First-principles data

Mg<sub>12</sub>SeS<sub>22</sub> in P-3, trigonal
functional: HSE06
calculated energy band gap: 3.39 eV